First-principles data

zinc-blende SZn, (Na_Zn + Al_Zn) complex, charge 0, Cs symmetry, local vibrational mode: the highest of 5 found about its light atoms, mainly a stretch of S-Al by r2SCAN (remark: the defect has a further local mode, which wasn't calculated) -> fractional contribution of the defect's aluminum atom to the kinetic energy of the mode 0.59, mode kinetic energy fraction on S at 2.22 Å from the defect's Al 0.35, displacement angle θ relative to ⟨111⟩ (defect Al) 7 degrees
amorphous In-Zn oxide (In:Zn = 2:1), O atom (neighbours In at 2.11 Å (which has 5 O), In at 2.17 Å (6 O), In at 2.26 Å (5 O), Zn at 2.27 Å (5 O)), defect-free, quenched sample 5, 1 eV broadening, energy scale calibrated to ZnO's measured peak by r²SCAN with half a core hole (remark: such values missed their lab check; a learned potential made the glass) -> oxygen K-edge photoabsorption onset (defined by σ reaching 0.25 Mb) 530.90 eV, centre of gravity of the oxygen K-edge X-ray absorption spectrum over 528–548 eV 538.05 eV, O K-edge XAS peak position (1st of 2 peaks) 532.7 eV, E_peak (O K-edge XAS, 2nd of 2 peaks) 538.6 eV